First-principles data

- cubic boron arsenide (BAs) [F-43m], lattice parameters set to BP values: GW (G₀W₀@PBE) calculated Eg^dir 4.359 eV [experimental value: unstrained BAs (F-43m): smallest direct gap 4.12 eV (298 K, ellipsometry)]